{"formula": "amorphous SiO2 after drying (1.4 free OH/nm², with strained, exposed Si)", "case": "band of the rock of CH3 bonded to Si (the 3rd highest in wavenumber of 3 such; one mode per cell) at the reacting site after the step O-H* + SiMe3(NMe2) → O-SiMe3* + HNMe2, 1.5 nm² cell", "xc": "r2SCAN+rVV10", "remark": "such values missed their lab check in r2SCAN+rVV10; one small patch, and a learned potential made the glass; the product may have lower forms", "harmonic vibrational frequency [cm^-1]": 685, "harmonic band position after H → D exchange [cm^-1]": 514}